First-principles data

formula & space group & case & functional & remark & result \\
\hline
the aqueous cleavage of the Sn-O bond of Sn(OH)3-OSn(OH)2CH3 (a cluster model of a tin-oxo resist) by H3PO4 & - & 3 further explicit waters, etchant at 1 mol/L, a path on which the metal first binds the new group & LC-ωPBE-D3(BJ)/SMD//B3LYP-D4 & this method missed its lab check; no saddle was found, so a constrained structure stands in for it; in ωB97M-V/SMD it lies below a neighboring minimum, so is no barrier from that side; includes the metal's uptake of water; the metal may hold too few waters; forms with a further bridge, which can be much lower, were left out & relative free energy of TS2 at 25 °C (Sn-O cleavage, separated reactants taken as zero) -37.2 kJ/mol \\
HI* + Br* → HBr* + I* on Mo(110) & - & - & optB88-vdW//rev-vdW-DF2 & not checked against measurements & reaction energy for separately adsorbed reactants and products 0.12 eV \\
rutile GeO2 & P42/mnm & Al on Ge's site, charge -1, no free-carrier scattering, 1e20 defects/cm³, 300 K, relaxation-time approximation & r2SCAN + T-matrix and Boltzmann transport & this method missed its lab check on dopants that give free carriers; the defect's scattering is probably a little low & frequency at which the cumulative κ$_L$ reaches 50% of its total 3.9 THz; phonon mean free path (MFP) at which cumulative κ reaches 50% of the total 75 nm \\
CH$_2$NH$_2$* → CH$_2$* + NH$_2$* on Ni(111) & - & - & harmonic transition-state theory on optB88-vdW//rev-vdW-DF2 & the same calculation in rev-vdW-DF2 missed its lab check on barriers & log10(k$_1$/s⁻¹), forward step, T = 200 °C 2.0; log10(k$_1$/s⁻¹), forward step, T = 300 °C 4.0; log10(k$_1$/s⁻¹), forward step, T = 400 °C 5.4; log10 of the site-normalized backward rate constant in s⁻¹ at unit coverages, 300 °C 2.4 \\
gas-phase dissociation GaMe3(NH3)⁻ (in loosely held pieces) → GaMe2(NH3)⁻ (as loosely held pieces) + CH3 & - & - & ωB97M-V//ωB97X-D3(BJ) & not checked against measurements; the ion is at best metastable; a dipole-bound anion wouldn't show in this basis & 0 K dissociation energy 2.01 eV \\
monoclinic Ga$_2$O$_3$ & - & Cu$_{\mathrm{i}}$, q = +1, w/o free-carrier scattering, directional avg. & r2SCAN + T-matrix and Boltzmann transport & this method missed its lab check on dopants that give free carriers; the defect's scattering is probably a little low & critical defect density n$_c$ for a 10% loss of lattice thermal conductivity (LTC) at room temperature 4.8e+19 cm⁻³; critical defect density n$_c$ for a 50% loss of lattice thermal conductivity (LTC) at room temperature 8.3e+20 cm⁻³ \\
a free-standing (112) film of 8 cation layers cut from tetragonal (P42/nmc) ZrO2 & - & indexed on a 3.6 × 3.6 × 5.2 Å cell, with 1 × (3 O replaced by 2 N) on each face per 37 Å² cell & r2SCAN+rVV10 & not checked against measurements; it may have no barrier to the lower form; only metastable; the k-mesh can miss a band edge & ionisation potential referenced to the higher of the two faces' vacuum levels 5.44 eV; ionization energy of the surface with the lower vacuum level 5.26 eV; electron affinity referenced to the higher of the slab's two vacuum levels 1.78 eV; lower-vacuum-level-side electron affinity 1.60 eV; calculated energy gap (counting any surface states) 3.66 eV \\
Li1 Pt2 & Fd$\bar{3}$m, no. 227 & r2SCAN-relaxed structure & HSE06 hybrid DFT & - & Fermi velocity averaged over the Fermi surface 9.79 ×10⁵ m/s \\
atomic C adlayer on Si-terminated CoSi$_2$(111) & - & A = 1.12 nm² & rev-vdW-DF2 & not checked against measurements; the surface itself rearranges & adsorbate formation energy averaged over the layer, 0.9 nm⁻², with chemical potentials set by CH$_4$(g) and H$_2$(g) 2.83 eV; adsorbate formation energy averaged over the layer, 9.9 nm⁻², with chemical potentials set by CH$_4$(g) and H$_2$(g) 2.44 eV; adsorbate formation energy averaged over the layer, 13.5 nm⁻², with chemical potentials set by CH$_4$(g) and H$_2$(g) 2.55 eV \\
β-Si$_3$N$_4$(0001) slab terminated by 6.0 NH$_2$ and 6.0 NH per square nanometer of surface & - & N atom (in C4H14N3Zr; bonded to 2 C and Zr; one of 2 alike) of the adsorbed product of the step N-Zr(NMe2)3* + NH3 → N-Zr(NH2)(NMe2)2* + HNMe2 (earlier: Zr(NMe2)4 binds at N-H and loses NMe2 as HNMe2), surface coverage 0.67 nm⁻² & HSE06 ΔSCF on r2SCAN+rVV10 geometries & not checked against measurements; the product may have lower forms & N 1s BE shift vs. N bonded to 2 C and Zr in TDMAZ vapor -1.73 eV \\
the reaction CHC(CF)O* → CHC(C)O* + F* on Cu(111) & - & - & rev-vdW-DF2 & - & TS C···F distance (bond cleavage) 2.03 angstrom; transition-state imaginary-mode wavenumber with immobile slab atoms, sign dropped 258 cm⁻¹; net Bader charge on the adsorbate in the activated complex -1.37 e; zero-point vibrational energy correction to the forward reaction barrier -0.08 eV \\
monoclinic HfO$_2$ & P2$_1$/c, no. 14 & Al$_{\mathrm{Hf}}$, M$_{tot}$ = 1 μ_B at q = 0, M$_{tot}$ = 0 μ_B at q = -1 & DD-r2SCAN & the same atoms are lower as another defect & acceptor level (−/0) above E$_v$ 1.38 eV; acceptor level (−/0) below E$_c$ 5.20 eV \\
glassy In$_2$O$_3$ & - & In atom (bonded to 5 O at 2.10 to 2.18 Å), pristine, quenched model 3 & HSE06 on r2SCAN geometries & such values missed their lab check, which had only other elements; a learned potential made the glass & ¹¹⁵In quadrupolar coupling constant C_Q -134 MHz \\
amorphous SiOCN with 11% H (modelled as Si40O40N18C10H14) & - & one HF molecule, at one cell's bottleneck, in a ring of 7 Si, 2 N and 5 O atoms, centred 1.57 Å from the nearest atom of the undisturbed glass, closest contact H to O 1.43 Å, at the transition state & r2SCAN+rVV10 & the glass is a bond-switching model; for the intact gas, which may also react with the glass & largest harmonic wavenumber of the guest species with the host immobilized 3190 cm⁻¹; ω$_{harm}$ of the guest (2nd highest mode, fixed host) 990 cm⁻¹; harmonic vibrational frequency of the guest's 3rd highest mode with the glass atoms frozen 690 cm⁻¹; 4th highest guest harmonic frequency in the frozen-host approximation 410 cm⁻¹; 5th highest guest harmonic frequency in the frozen-host approximation 230 cm⁻¹ \\
Al3 Y1 & P6$_3$/mmc, no. 194 & 0.2 at.% Y-rich & RPBE + transition-state theory with r2SCAN vibrations & the same calculation in r2SCAN missed its lab check on diffusion in compounds; a lower path may exist & Arrhenius activation energy of the c-axis mass-transport diffusion coefficient of Al (not the tracer coefficient) at 300 °C 1.48 eV; log10 of the mass-transport (non-tracer) diffusion coefficient of Al along the c axis in cm²/s at 100 °C -22.5; log10 of the mass-transport (non-tracer) diffusion coefficient of Al along the c axis in cm²/s at 300 °C -15.8; log10 of the mass-transport (non-tracer) diffusion coefficient of Al along the c axis in cm²/s at 400 °C -13.8 \\
Q³ α-cristobalite SiO$_2$(101) surface (4.9 SiOH nm⁻²) & - & band of the bend of OH bonded to Si (mixed with the Si-O stretch of OH bonded to Si; 6 modes per cell) at the reacting site after the step O-H* + MoOCl4 → O-MoOCl3* + HCl, simulation cell of 1.6 nm² & r2SCAN+rVV10 & such values missed their lab check in r2SCAN+rVV10; the product may have lower forms & intensity-weighted mean harmonic frequency 893 cm⁻¹; ν̃_harm with H replaced by ²H 678 cm⁻¹ \\